Simulation summary

Crystal; Space group; Functional; Bulk modulus [GPa]
La3As2Te; Immm; DFT-PBEsol; 68
Hg6SSe4Te; P3m1; DFT-PBEsol; 50
CrMo3; Pm-3n; PET-OMAD-S (machine-learned potential); 256
GaScF6; Fm-3m; PET-MAD-S 1.6 (machine-learned potential); 107